Calculated properties

When a Zn atom (bonded to 4 O; 3.59 Å from the defect) at interstitial H (charge +1; as a hydroxyl; nearest metals Zn at 2.3 Å, In at 2.6 Å, Ga at 2.6 Å, Zn at 2.7 Å and In at 3.0 Å) in a-InGaZnO₄ model prepared by cooling at 270 K/ps is calculated with DFT-r2SCAN (remark: not checked against measurements; a learned potential made the glass; without the cell's charged background, about 0.2 eV higher per unit of positive charge; with the core hole its sign may differ), the initial-state chemical shift of the Zn 1s binding energy from its mean in the defect-free film is -0.54 eV and the Zn 1s binding energy shift in the initial-state approximation, relative to the same atom without the defect is -0.32 eV.